DFT results

At the MACE-MPA-0 (machine-learned potential) level, rhombohedral ordered PtGe₀.₂₅Si₀.₇₅ (R3m, rhombohedral) shows a formation enthalpy of -0.5 eV atom⁻¹.